| formula | symmetry | case | theory | remark | result |
|---|---|---|---|---|---|
| C5 Ge1 Si4 Sn2 | Pm | - | DFT-r2SCAN | - | density of states within about 0.4 eV of the Fermi level 0.085 states/eV per atom |
| Mn3 O8 V1 | R3̄m | uniaxially strained by +1.5% along [112̄0] | PBE+D3(BJ) | - | density of states within about 0.4 eV of the Fermi level 0.303 states/eV per atom; largest spin moment on one atom 2.901 μB; energy relative to the unstrained cell 2.094 meV/atom; uniaxial stress, positive in tension 4.345 GPa |
| S3 Se5 Ta4 | Pm | (001)-plane biaxial strain: +0.5% | optB88-vdW | doubtful | density of states within about 0.4 eV of the Fermi level 0.624 states/eV per atom |
| Cd1 Lu4 Pd1 | F4̄3m | in the Lu₄NiCd lattice | DFT-PBEsol | - | density of states within about 0.4 eV of the Fermi level 0.836 states/eV per atom |
| Ge1 Ni2 Pt2 Si1 | Cm | in the Pt₂Pd₂GeSi lattice | r²SCAN+rVV10 | - | density of states within about 0.4 eV of the Fermi level 0.444 states/eV per atom |
| NbMo2TaS8 | Imm2 | - | GFN1-xTB (tight binding) | - | density of states within about 0.4 eV of the Fermi level 0.419 states/eV per atom |
| Al9 Ta1 Ti1 W1 | Fmm2 | - | DFT-r2SCAN | - | density of states within about 0.4 eV of the Fermi level 0.218 states/eV per atom |
| ZrCo6Ge6 | P6/mmm | +2.25% shear strain between [0001] and [1-100] | DFT-PBEsol | - | density of states within about 0.4 eV of the Fermi level 0.781 states/eV per atom |
| Co1 Ni1 Si4 | C2/m | - | DFT-PBEsol | - | density of states within about 0.4 eV of the Fermi level 0.200 states/eV per atom |
| La4 Pb1 Sb2 | I4̄2d | (001)-plane biaxial strain: +1.6% | DFT-PBE | doubtful: the average over energy may be far from the value at the Fermi level itself, and can even change the other way | density of states within about 0.4 eV of the Fermi level 0.885 states/eV per atom |
| C7 Mo2 Si5 | R3m | - | rSCAN | - | density of states within about 0.4 eV of the Fermi level 0.254 states/eV per atom |
| SnGe3HfSiP8 | Pm | - | DFT-PBE | - | density of states within about 0.4 eV of the Fermi level 0.272 states/eV per atom |
| C1 Mo1 W1 | Pnc2 | uniaxially strained by +3% along [100], zero transverse strain | DFT-r2SCAN | - | density of states within about 0.4 eV of the Fermi level 0.516 states/eV per atom; energy relative to the unstrained cell 17.51 meV/atom; uniaxial stress, positive in tension 14.75 GPa |
| Fe6 Ge3 Lu1 Si3 | P6̄m2 | - | vdW-DF-C09 | - | density of states within about 0.4 eV of the Fermi level 0.825 states/eV per atom; spin polarisation near the Fermi level -45.04 %; largest spin moment on one atom 1.150 μB |
| C1 Ge1 Si2 | P3m1 | uniaxially strained by +2.25% along [11̄00] | rev-vdW-DF2 | - | density of states within about 0.4 eV of the Fermi level 0.215 states/eV per atom |
| C1 N5 Nb3 Zr3 | Cm | - | DFT-r2SCAN | - | density of states within about 0.4 eV of the Fermi level 0.340 states/eV per atom |
| C3 Nb2 Ta1 | P6̄m2 | - | DFT-PBEsol | - | density of states within about 0.4 eV of the Fermi level 0.424 states/eV per atom |
| Se1 Te7 V3 W1 | Pm | (001)-plane biaxial strain: +1% | rev-vdW-DF2 | - | density of states within about 0.4 eV of the Fermi level 0.670 states/eV per atom; energy relative to the unstrained cell 1.828 meV/atom; mean in-plane stress, positive in tension 1.250 GPa |
| Mo3 Si5 Ti3 | Cm | - | AM05 | - | density of states within about 0.4 eV of the Fermi level 0.632 states/eV per atom |
| Al6 Ir5 Rh1 | P4/mmm | in the RhCo₅Al₆ lattice | DFT (LDA) | - | density of states within about 0.4 eV of the Fermi level 0.174 states/eV per atom |
| Mo1 Se8 Ti2 V1 | P2/m | in the MoVSn₂Se₈ lattice | rev-vdW-DF2 | - | density of states within about 0.4 eV of the Fermi level 0.682 states/eV per atom; spin polarisation near the Fermi level 43.17 %; largest spin moment on one atom 1.410 μB |
| Ag1 Ga1 Te2 | Ama2 | - | PBE+D3(BJ) | - | density of states within about 0.4 eV of the Fermi level 0.181 states/eV per atom; energy relative to the I-42d order 49.66 meV/atom |
| perovskite LaTiO₃ | Pnma | (001)-plane biaxial strain: -0.75% | WC | doubtful: the average over energy may be far from the value at the Fermi level itself, and can even change the other way | density of states within about 0.4 eV of the Fermi level 0.427 states/eV per atom |
| Al1 C2 Ta3 | P6₃/mmc | uniaxially strained by +2% along [0001] | LAK | - | density of states within about 0.4 eV of the Fermi level 0.150 states/eV per atom |